Relaxed structures from a DFT study of these cases:
- bis(acetylacetonato)dicarbonylruthenium adsorbed on a full inhibitor layer of butanethiol (bound by BuSH → C4H9S* + ½ H2; 5.7 per nm²) on bare Ru(0001)
- the reaction Ru(acac)2(CO)2 → Ru(acac)2(CO)* + CO* (Ru(acac)2(CO)2 = bis(acetylacetonato)dicarbonylruthenium) at a full inhibitor layer of butanethiol (bound by BuSH → C4H9S* + ½ H2; 5.7 per nm²) on bare Ru(0001)
- the reaction Ru(acac)2(CO)2 → Ru(acac)(CO)2* + acac* (Ru(acac)2(CO)2 = bis(acetylacetonato)dicarbonylruthenium) at a full inhibitor layer of butanethiol (bound by BuSH → C4H9S* + ½ H2; 5.7 per nm²) on bare Ru(0001)
- the reaction [C4H9S]* + Ru(acac)2(CO)2 → [C4H9S]Ru(acac)2(CO)* + CO (Ru(acac)2(CO)2 = bis(acetylacetonato)dicarbonylruthenium) at a full inhibitor layer of butanethiol (bound by BuSH → C4H9S* + ½ H2; 5.7 per nm²) on bare Ru(0001)
- bis(acetylacetonato)dicarbonylruthenium adsorbed on a full inhibitor layer of butanethiol (bound by BuSH → C4H9S* + ½ H2; 5.7 per nm²), less one molecule per cell, on bare Ru(0001)
- the reaction Ru(acac)2(CO)2 → Ru(acac)2(CO)* + CO* (Ru(acac)2(CO)2 = bis(acetylacetonato)dicarbonylruthenium) at a full inhibitor layer of butanethiol (bound by BuSH → C4H9S* + ½ H2; 5.7 per nm²), less one molecule per cell, on bare Ru(0001)
- the reaction Ru(acac)2(CO)2 → Ru(acac)(CO)2* + acac* (Ru(acac)2(CO)2 = bis(acetylacetonato)dicarbonylruthenium) at a full inhibitor layer of butanethiol (bound by BuSH → C4H9S* + ½ H2; 5.7 per nm²), less one molecule per cell, on bare Ru(0001)
- the reaction [C4H9S]* + Ru(acac)2(CO)2 → [C4H9S]Ru(acac)2(CO)* + CO (Ru(acac)2(CO)2 = bis(acetylacetonato)dicarbonylruthenium) at a full inhibitor layer of butanethiol (bound by BuSH → C4H9S* + ½ H2; 5.7 per nm²), less one molecule per cell, on bare Ru(0001)

They can include metastable forms and reference structures, such as a clean host or a free molecule. Learned potentials proposed many of the starting structures, and made any amorphous part.

A slab (C44H86O6Ru101S8), relaxed in r2SCAN+rVV10 with the first 50 atoms held:
245
Lattice="13.485 0 0 -6.7425 11.6784 0 0 0 32.5" pbc="T T F"
Ru 0 1.557 6
Ru 2.697 1.557 6
Ru 5.394 1.557 6
Ru 8.091 1.557 6
Ru 10.788 1.557 6
Ru -1.349 3.893 6
Ru 1.348 3.893 6
Ru 4.045 3.893 6
Ru 6.742 3.893 6
Ru 9.439 3.893 6
Ru -2.697 6.229 6
Ru 0 6.229 6
Ru 2.697 6.229 6
Ru 5.394 6.229 6
Ru 8.091 6.229 6
Ru -4.046 8.564 6
Ru -1.349 8.564 6
Ru 1.348 8.564 6
Ru 4.045 8.564 6
Ru 6.742 8.564 6
Ru -5.394 10.9 6
Ru -2.697 10.9 6
Ru 0 10.9 6
Ru 2.697 10.9 6
Ru 5.394 10.9 6
Ru 1.348 0.779 8.126
Ru 4.045 0.779 8.126
Ru 6.742 0.779 8.126
Ru 9.439 0.779 8.126
Ru 12.136 0.779 8.126
Ru 0 3.114 8.126
Ru 2.697 3.114 8.126
Ru 5.394 3.114 8.126
Ru 8.091 3.114 8.126
Ru 10.788 3.114 8.126
Ru -1.349 5.45 8.126
Ru 1.348 5.45 8.126
Ru 4.045 5.45 8.126
Ru 6.742 5.45 8.126
Ru 9.439 5.45 8.126
Ru -2.697 7.786 8.126
Ru 0 7.786 8.126
Ru 2.697 7.786 8.126
Ru 5.394 7.786 8.126
Ru 8.091 7.786 8.126
Ru -4.046 10.121 8.126
Ru -1.349 10.121 8.126
Ru 1.348 10.121 8.126
Ru 4.045 10.121 8.126
Ru 6.742 10.121 8.126
Ru 5.388 1.559 10.237
Ru 8.092 1.554 10.245
Ru 10.789 1.559 10.233
Ru -1.359 3.891 10.243
Ru 6.738 3.9 10.249
Ru -2.706 6.243 10.231
Ru -0.006 6.224 10.232
Ru -4.046 8.569 10.236
Ru 4.053 8.563 10.234
Ru -5.389 10.907 10.25
Ru -2.7 10.906 10.234
Ru 0.004 10.906 10.249
Ru 2.703 10.904 10.235
Ru 0.006 1.545 10.256
Ru 2.684 1.561 10.257
Ru 1.359 3.883 10.253
Ru 4.043 3.89 10.258
Ru 9.445 3.896 10.254
Ru 2.698 6.229 10.266
Ru 5.399 6.234 10.252
Ru 8.093 6.231 10.253
Ru -1.356 8.557 10.256
Ru 1.356 8.555 10.253
Ru 6.744 8.564 10.261
Ru 5.395 10.901 10.263
Ru 1.35 0.776 12.301
Ru 4.03 0.767 12.316
Ru 6.783 0.778 12.315
Ru 9.455 0.766 12.303
Ru 0.01 3.116 12.315
Ru 5.409 3.102 12.319
Ru 10.787 3.098 12.324
Ru 8.087 3.16 12.312
Ru -1.355 5.446 12.293
Ru 4.042 5.418 12.328
Ru 9.427 5.427 12.321
Ru 1.326 5.468 12.306
Ru 6.744 5.467 12.282
Ru -2.697 7.767 12.329
Ru 0.002 7.798 12.32
Ru 2.701 7.769 12.33
Ru 5.431 7.767 12.343
Ru 8.07 7.792 12.336
Ru -4.04 10.138 12.305
Ru -1.341 10.115 12.307
Ru 1.346 10.132 12.318
Ru 4.048 10.12 12.316
Ru 6.761 10.16 12.286
Ru 12.181 0.747 12.351
Ru 2.697 3.137 12.365
S 5.38 1.499 14.032
S 4.067 8.568 14.018
S 0.011 9.319 14.05
S 10.732 1.538 14.08
S -0.177 4.615 14.064
S -4.086 8.635 14.066
S 3.555 4.285 14.321
S 8.648 4.38 14.278
H 7.103 6.223 14.802
H -4.262 11.428 14.911
H -5.845 10.726 15.034
H 2.248 6.15 15.202
H 6.481 4.645 15.332
C 7.372 5.276 15.287
H 8.715 1.512 15.353
H -1.965 3.942 15.438
H 5.091 10.754 15.484
C 9.731 1.204 15.616
C 2.558 5.179 15.599
C -4.897 10.829 15.578
H 9.751 0.116 15.713
C 4.702 1.383 15.744
H 3.713 1.839 15.661
C -1.012 4.411 15.685
C -4.271 9.459 15.736
H 1.666 4.579 15.781
H -1.836 6.378 15.77
C 4.1 8.894 15.835
H 4.578 0.313 15.936
C 0.056 9.086 15.876
H -0.041 1.05 16.007
H 1.493 1.892 15.97
H 0.815 8.32 16.06
H -0.922 8.674 16.139
H 3.092 9.252 16.072
H -3.258 9.507 16.147
H 6.149 9.478 16.055
H -0.26 11.178 16.101
C 5.157 9.922 16.196
H -0.406 3.711 16.268
H 4.258 7.928 16.32
C -1.201 5.734 16.392
H -4.869 8.783 16.355
H 1.378 10.682 16.423
H 5.638 3.131 16.534
H 8.879 6.134 16.55
H -0.235 6.243 16.491
C 0.874 1.225 16.582
H 4.315 5.827 16.646
C 0.333 10.399 16.583
H 10.252 2.985 16.674
C 7.975 5.521 16.661
H 6.551 1.656 16.814
C 5.538 2.073 16.798
C 10.244 1.907 16.852
C 3.375 5.31 16.869
C -5.148 11.591 16.874
H 11.28 1.609 17.053
H 8.302 4.561 17.084
H 3.658 4.312 17.226
H 6.688 7.154 17.212
H 2.542 0.108 17.39
H 0.604 1.751 17.502
C 7.008 6.19 17.627
H 2.418 7.075 17.629
C 5.007 10.438 17.629
H -5.746 10.98 17.558
H -2.782 5.027 17.665
H 6.105 5.577 17.701
H 5.608 11.344 17.746
C -1.825 5.548 17.771
H 3.966 10.743 17.785
H 8.388 2.072 17.919
H -2.684 7.526 17.891
C 2.623 6.053 17.968
C 9.374 1.624 18.075
H 3.84 2.254 18.1
H 1.643 5.583 18.121
C 0.025 10.365 18.079
H 9.206 0.546 18.176
C 4.888 1.945 18.175
H -1.018 10.062 18.231
H -1.183 4.894 18.375
H 4.857 0.894 18.481
C -2.042 6.873 18.485
H 0.881 8.419 18.542
H 0.099 11.387 18.466
H -1.095 7.396 18.641
H 4.828 8.507 18.608
H 6.467 9.157 18.59
C 5.412 9.426 18.689
H 1.993 9.764 18.775
O -3.956 9.433 18.935
C 0.948 9.455 18.879
H 2.067 3.109 18.977
H 5.588 3.834 18.975
C 7.609 6.384 19.012
H 8.495 7.021 18.968
C 5.587 2.774 19.242
H 4.377 6.536 19.151
H 10.157 3.247 19.285
C 3.389 6.089 19.284
C 9.998 2.168 19.353
H 6.63 2.469 19.359
H 7.912 5.422 19.437
H 10.973 1.701 19.521
H -2.516 6.74 19.46
H 0.402 3.384 19.553
H 3.547 5.081 19.672
H 6.9 6.846 19.703
H 5.265 9.821 19.696
C 1.404 3.072 19.842
H 0.695 9.472 19.942
C -3.913 10.049 19.902
H 2.86 6.668 20.045
H 9.373 1.975 20.228
H 5.09 2.668 20.209
C 1.417 1.698 20.448
O 2.566 1.158 20.541
H 7.185 0.428 20.552
H 1.792 3.782 20.578
H -0.676 1.757 20.739
C 0.208 1.153 20.892
O -1.841 11.446 21.182
H 11.353 0.071 21.472
Ru -3.835 11.022 21.477
C 7.042 0.602 21.616
C 6.764 11.624 21.573
H 7.456 1.569 21.898
O -5.833 10.759 21.86
C 5.583 0.503 21.965
H 5.255 10.209 22.111
C 5.388 11.289 22.079
H 0.846 11.505 22.162
C -3.425 9.461 22.396
O -3.174 8.491 22.956
C 5.126 1.179 23.104
H 5.293 11.668 23.101
O 2.843 0.504 23.182
C 3.832 1.165 23.633
H 5.857 1.78 23.626
H 2.745 2.711 24.602
C 3.526 1.989 24.85
H 4.398 2.517 25.227
H 3.123 1.342 25.631

A slab (C32H72Ru100S8), relaxed in r2SCAN+rVV10 with the first 50 atoms held:
212
Lattice="13.485 0 0 -6.7425 11.6784 0 0 0 27.5" pbc="T T F"
Ru 0 1.557 6
Ru 2.697 1.557 6
Ru 5.394 1.557 6
Ru 8.091 1.557 6
Ru 10.788 1.557 6
Ru -1.349 3.893 6
Ru 1.348 3.893 6
Ru 4.045 3.893 6
Ru 6.742 3.893 6
Ru 9.439 3.893 6
Ru -2.697 6.229 6
Ru 0 6.229 6
Ru 2.697 6.229 6
Ru 5.394 6.229 6
Ru 8.091 6.229 6
Ru -4.046 8.564 6
Ru -1.349 8.564 6
Ru 1.348 8.564 6
Ru 4.045 8.564 6
Ru 6.742 8.564 6
Ru -5.394 10.9 6
Ru -2.697 10.9 6
Ru 0 10.9 6
Ru 2.697 10.9 6
Ru 5.394 10.9 6
Ru 1.348 0.779 8.126
Ru 4.045 0.779 8.126
Ru 6.742 0.779 8.126
Ru 9.439 0.779 8.126
Ru 12.136 0.779 8.126
Ru 0 3.114 8.126
Ru 2.697 3.114 8.126
Ru 5.394 3.114 8.126
Ru 8.091 3.114 8.126
Ru 10.788 3.114 8.126
Ru -1.349 5.45 8.126
Ru 1.348 5.45 8.126
Ru 4.045 5.45 8.126
Ru 6.742 5.45 8.126
Ru 9.439 5.45 8.126
Ru -2.697 7.786 8.126
Ru 0 7.786 8.126
Ru 2.697 7.786 8.126
Ru 5.394 7.786 8.126
Ru 8.091 7.786 8.126
Ru -4.046 10.121 8.126
Ru -1.349 10.121 8.126
Ru 1.348 10.121 8.126
Ru 4.045 10.121 8.126
Ru 6.742 10.121 8.126
Ru 0.005 1.55 10.238
Ru 2.697 1.576 10.232
Ru 5.386 1.557 10.216
Ru 8.083 1.561 10.247
Ru -1.346 3.886 10.249
Ru 9.444 3.894 10.23
Ru 0.01 6.224 10.236
Ru 2.701 6.23 10.24
Ru 8.091 6.23 10.234
Ru -4.049 8.571 10.245
Ru 1.354 8.555 10.248
Ru 4.043 8.571 10.226
Ru 6.739 8.564 10.248
Ru -2.708 10.909 10.243
Ru 0.002 10.909 10.248
Ru 5.393 10.898 10.249
Ru 10.793 1.557 10.252
Ru 1.355 3.893 10.253
Ru 4.062 3.881 10.278
Ru 6.721 3.886 10.274
Ru -2.694 6.23 10.264
Ru 5.394 6.232 10.252
Ru -1.35 8.557 10.255
Ru -5.385 10.901 10.255
Ru 2.701 10.907 10.255
Ru 1.335 0.794 12.341
Ru 3.998 0.761 12.304
Ru 6.785 0.775 12.324
Ru 9.449 0.753 12.286
Ru 12.129 0.789 12.283
Ru 0.022 3.132 12.319
Ru 2.689 3.116 12.301
Ru 8.123 3.1 12.311
Ru 10.811 3.08 12.324
Ru 1.375 5.44 12.332
Ru 4.023 5.429 12.28
Ru 9.437 5.448 12.312
Ru -1.333 5.468 12.317
Ru 6.715 5.485 12.318
Ru -2.702 7.764 12.334
Ru -0.007 7.8 12.319
Ru 2.709 7.779 12.301
Ru 5.418 7.795 12.32
Ru 8.083 7.78 12.302
Ru -4.036 10.126 12.335
Ru -1.317 10.092 12.298
Ru 1.343 10.17 12.318
Ru 4.035 10.172 12.336
Ru 6.731 10.171 12.317
Ru 5.363 3.186 12.618
S 5.341 1.325 13.989
S 9.481 3.868 14.005
S 3.984 8.614 14.022
S 0.08 4.648 14.062
S -4.142 8.553 14.071
S -0.067 9.255 14.12
S -6.289 11.465 14.271
S 6.117 4.585 14.354
H 12.46 1.658 14.855
H 3.928 5.554 14.981
H 11.71 0.095 15.202
C 12.64 0.666 15.283
C 4.923 5.496 15.439
H 7.386 8.729 15.401
H 5.33 6.51 15.487
H 2.491 9.471 15.622
H 1.492 3.679 15.707
H -1.389 8.1 15.741
C 8.39 8.378 15.653
C 3.313 8.759 15.732
C -0.976 9.113 15.734
H -1.807 9.816 15.668
C 5.152 1.273 15.814
C 9.318 3.867 15.83
C 0.553 4.235 15.79
H 8.347 7.302 15.849
H 4.772 0.271 16.03
H 4.368 1.996 16.049
H 8.261 4.09 15.998
H 10.067 5.865 16.022
H 2.891 7.778 15.969
H 7.211 0.835 16.211
H 6.822 2.541 16.193
H 9.525 2.843 16.158
H -0.221 3.553 16.152
H -2.228 4.632 16.377
H 1.522 6.062 16.359
H 4.812 10.123 16.444
C 6.455 1.566 16.524
C 10.201 4.892 16.51
H -4.43 10.22 16.502
H -0.218 6.075 16.589
C -0.352 0.765 16.718
H 0.579 1.346 16.737
C 0.676 5.448 16.689
H 4.2 3.996 16.812
C 4.897 4.842 16.815
C -4.495 9.166 16.797
C 4.324 9.199 16.767
H 0.439 10.344 16.778
H 5.114 8.448 16.854
C -0.081 9.391 16.927
H 5.887 4.423 17.031
H 0.696 8.622 16.994
H -3.474 8.827 16.995
H 6.653 11.444 17.087
H 11.784 2.364 17.238
H 11.208 0.775 17.685
C 12.108 1.402 17.653
H 3.563 6.269 17.718
H 7.121 9.342 17.833
C 4.529 5.804 17.938
C 6.292 1.551 18.04
C 9.859 4.993 17.995
H 5.263 6.617 17.956
H 2.968 10.269 18.047
C 0.846 5.016 18.143
H 8.781 5.171 18.099
C 8.147 9.038 18.062
C 3.647 9.412 18.12
H -1.662 10.191 18.146
H 1.714 4.35 18.222
C -0.864 9.445 18.236
H 5.536 2.289 18.328
H -3.095 7.069 18.258
H 3.011 8.548 18.343
H 5.902 0.579 18.355
H -0.023 4.41 18.426
H 8.092 7.983 18.359
H -1.369 8.487 18.396
H 8.38 1.141 18.468
H 7.96 2.85 18.504
H 10.059 4.03 18.48
H -1.783 5.945 18.604
C -2.859 6.099 18.7
C 7.6 1.851 18.759
H 1.881 6.766 18.902
H -4.746 10.931 18.932
H 0.058 2.247 19.037
H 5.309 10.449 19.047
C -0.828 1.609 19.059
C 0.99 6.174 19.117
H 0.132 6.846 19.057
C -4.797 9.875 19.212
H 3.762 4.315 19.322
C 4.491 5.129 19.302
C 4.634 9.619 19.26
H 0.527 10.726 19.303
H 5.248 8.728 19.411
C 0.017 9.769 19.436
H 12.955 0.66 19.512
H 5.467 4.701 19.548
H -3.787 9.558 19.486
H 0.786 9.007 19.575
H 11.922 2.077 19.717
H 7.488 1.8 19.844
H -3.097 6.149 19.765
H 1.067 5.822 20.147
H 4.226 5.833 20.093
H -5.426 9.793 20.101
H 4.12 9.838 20.199
H -0.568 9.827 20.356

A slab (C44H86O6Ru101S8), relaxed in r2SCAN+rVV10 with the first 50 atoms held:
245
Lattice="13.485 0 0 -6.7425 11.6784 0 0 0 32.5" pbc="T T F"
Ru 0 1.557 6
Ru 2.697 1.557 6
Ru 5.394 1.557 6
Ru 8.091 1.557 6
Ru 10.788 1.557 6
Ru -1.349 3.893 6
Ru 1.348 3.893 6
Ru 4.045 3.893 6
Ru 6.742 3.893 6
Ru 9.439 3.893 6
Ru -2.697 6.229 6
Ru 0 6.229 6
Ru 2.697 6.229 6
Ru 5.394 6.229 6
Ru 8.091 6.229 6
Ru -4.046 8.564 6
Ru -1.349 8.564 6
Ru 1.348 8.564 6
Ru 4.045 8.564 6
Ru 6.742 8.564 6
Ru -5.394 10.9 6
Ru -2.697 10.9 6
Ru 0 10.9 6
Ru 2.697 10.9 6
Ru 5.394 10.9 6
Ru 1.348 0.779 8.126
Ru 4.045 0.779 8.126
Ru 6.742 0.779 8.126
Ru 9.439 0.779 8.126
Ru 12.136 0.779 8.126
Ru 0 3.114 8.126
Ru 2.697 3.114 8.126
Ru 5.394 3.114 8.126
Ru 8.091 3.114 8.126
Ru 10.788 3.114 8.126
Ru -1.349 5.45 8.126
Ru 1.348 5.45 8.126
Ru 4.045 5.45 8.126
Ru 6.742 5.45 8.126
Ru 9.439 5.45 8.126
Ru -2.697 7.786 8.126
Ru 0 7.786 8.126
Ru 2.697 7.786 8.126
Ru 5.394 7.786 8.126
Ru 8.091 7.786 8.126
Ru -4.046 10.121 8.126
Ru -1.349 10.121 8.126
Ru 1.348 10.121 8.126
Ru 4.045 10.121 8.126
Ru 6.742 10.121 8.126
Ru 5.393 1.556 10.217
Ru 10.787 1.56 10.247
Ru -1.354 3.884 10.235
Ru 1.362 3.892 10.246
Ru 9.441 3.895 10.237
Ru -2.704 6.242 10.233
Ru 0.012 6.224 10.213
Ru 2.708 6.236 10.241
Ru 8.089 6.231 10.226
Ru -4.046 8.576 10.243
Ru -1.348 8.562 10.238
Ru 1.364 8.555 10.238
Ru 4.046 8.578 10.227
Ru 6.754 8.57 10.249
Ru -5.387 10.899 10.244
Ru -2.728 10.898 10.249
Ru 0.004 10.906 10.241
Ru 2.707 10.913 10.239
Ru 0.008 1.544 10.255
Ru 2.686 1.551 10.265
Ru 8.082 1.56 10.25
Ru 4.061 3.88 10.304
Ru 6.722 3.882 10.268
Ru 5.394 6.233 10.251
Ru 5.405 10.921 10.258
Ru 4.064 0.759 12.294
Ru 6.788 0.777 12.33
Ru 9.44 0.754 12.279
Ru 8.122 3.113 12.302
Ru 10.787 3.094 12.324
Ru -0.001 3.159 12.295
Ru -1.334 5.474 12.273
Ru 1.363 5.478 12.302
Ru 4.044 5.461 12.293
Ru 6.708 5.492 12.315
Ru 9.432 5.45 12.301
Ru -2.683 7.755 12.317
Ru -0.007 7.785 12.293
Ru 2.732 7.797 12.306
Ru 5.425 7.805 12.311
Ru 8.083 7.752 12.304
Ru -1.309 10.09 12.279
Ru 6.707 10.124 12.331
Ru 1.339 10.172 12.306
Ru 4.046 10.163 12.317
Ru 12.102 0.793 12.358
Ru 2.685 3.109 12.354
Ru 1.371 0.88 12.506
Ru -4.019 10.088 12.498
Ru 5.375 3.157 12.559
C -5.431 10.955 13.663
S 5.358 1.355 14.044
S 9.41 3.909 14.032
S -0.008 4.774 13.98
S 4.038 8.642 14.048
S -4.062 8.341 14.098
S 0.047 9.253 14.05
S 5.812 4.673 14.282
C 1.584 1.778 14.426
O 2.335 2.776 14.499
S 12.243 1.206 14.642
H 3.531 5.599 14.707
O -5.694 10.841 14.89
H 9.941 1.222 15.207
C 4.472 5.504 15.269
H -1.639 10.357 15.337
H 3.858 11.267 15.293
H 4.883 6.501 15.442
H 7.53 8.604 15.478
C 10.784 0.626 15.581
H 2.431 9.395 15.565
C -0.954 9.539 15.555
C 8.753 3.781 15.733
H 7.877 4.435 15.715
H 8.307 7.029 15.736
H 2.703 7.66 15.721
C 8.471 8.11 15.711
H -1.548 8.633 15.686
C 3.201 8.632 15.699
C 4.807 1.38 15.803
H 3.941 2.039 15.772
H 8.396 2.752 15.818
C -0.038 4.729 15.777
Ru 0.666 0.892 15.865
H 4.419 0.376 15.982
H -0.869 4.067 16.029
H 0.885 4.218 16.058
H -1.05 6.604 16.066
H 0.699 6.704 16.226
H 3.803 3.788 16.356
C -0.171 6.079 16.452
H 0.631 10.643 16.475
H 6.234 2.788 16.557
C 4.259 4.755 16.57
H 10.176 5.108 16.652
C -0.052 9.824 16.728
C 5.823 1.816 16.838
H -3.795 9.541 16.772
H 6.664 1.114 16.881
H 10.485 3.403 16.948
C 9.692 4.149 16.857
H 0.563 8.949 16.943
H 4.526 9.821 16.949
H 5.23 4.587 17.048
H 2.428 5.771 17.04
C -4.387 8.647 16.987
C 4.017 8.857 16.956
C 10.977 0.782 17.078
H 4.815 8.119 17.079
O 2.12 0.224 17.168
H 11.423 1.753 17.293
O 0.135 2.287 17.277
H -2.65 7.375 17.275
H 11.698 0.042 17.449
C 3.381 5.543 17.528
H 2.362 11.474 17.47
H 9.042 1.532 17.637
H 8.248 8.987 17.592
H -1.528 11.036 17.622
H 3.881 6.487 17.727
H 9.289 6.669 17.696
C 9.666 0.657 17.845
C -3.611 7.585 17.763
C -0.301 5.783 17.945
H 2.295 7.977 17.853
C -0.908 10.191 17.919
H 4.221 2.502 18.094
C 8.855 4.22 18.137
H 8.182 5.084 18.078
H -1.284 5.331 18.097
C 3.002 8.77 18.109
H -1.603 9.371 18.098
H 2.408 9.685 18.13
C 5.135 1.915 18.203
H 8.202 3.345 18.161
H 0.427 5.006 18.184
C 2.127 0.446 18.425
O 6.605 7.152 18.393
H 4.806 0.925 18.512
C 0.428 2.229 18.522
O 6.469 10.213 18.538
H 2.603 3.887 18.713
H -0.794 7.752 18.709
H -3.1 10.653 18.722
H -1.275 3.455 18.95
C 3.125 4.838 18.851
C -0.118 6.928 18.92
H 0.902 7.308 18.905
H 0.522 11.376 19.016
C 1.425 1.45 19.085
H 6.241 3.558 19.075
C -3.412 7.866 19.249
C -0.148 10.532 19.186
C 9.907 0.515 19.34
C 5.991 2.521 19.301
C -3.861 11.169 19.288
H 6.926 1.972 19.438
C 9.666 4.254 19.419
H 4.066 4.633 19.367
H 10.421 5.042 19.395
C -0.437 3.009 19.47
H 2.518 5.464 19.512
H 4.101 7.557 19.532
C 3.542 8.491 19.498
H -2.764 8.717 19.454
H 0.458 9.692 19.531
H 10.177 3.306 19.579
C 6.697 7.359 19.622
H -4.567 10.415 19.647
H 3.649 11.242 19.56
H 10.573 1.301 19.7
H -4.374 8.069 19.722
C 6.525 9.895 19.746
H -2.965 7.008 19.75
H 4.219 9.269 19.836
H 8.986 0.572 19.923
H -0.327 6.592 19.939
H 0.133 3.795 19.972
H 6.991 5.261 20.013
H -0.83 10.807 19.994
H 1.537 1.502 20.159
H 2.719 8.425 20.217
H -3.425 11.666 20.156
H 12.777 0.235 20.305
H -0.81 2.343 20.251
H 5.458 2.512 20.255
H 9.03 4.436 20.287
C 6.748 8.608 20.287
C 6.678 6.15 20.554
C 6.295 10.983 20.799
H 5.654 5.986 20.906
H 7.308 6.289 21.435
H 6.783 8.558 21.371
H -6.291 11.137 21.404
H 5.494 10.696 21.486
